{"compound": "Mg14ZrAl", "space_group": "Amm2", "method": "r2SCAN meta-GGA", "L* (CIELAB colour)": 91, "CIELAB a*": 1, "b* value": 0.00, "CIELAB chroma C*": 1}
{"compound": "orthorhombic BaIn₂Ga₄", "space_group": "Immm", "method": "r2SCAN meta-GGA", "L* (CIELAB colour)": 85, "CIELAB a*": -1, "b* value": 1, "CIELAB chroma C*": 1}
{"compound": "monoclinic La₆Ge₂AsS₃", "space_group": "C2/m", "method": "r²SCAN+rVV10", "L* (CIELAB colour)": 60, "CIELAB a*": 2, "b* value": -4, "CIELAB chroma C*": 4}
{"compound": "orthorhombic WNi₃", "space_group": "Pmmn", "method": "r2SCAN meta-GGA", "L* (CIELAB colour)": 83, "CIELAB a*": 0.00, "b* value": -1, "CIELAB chroma C*": 1}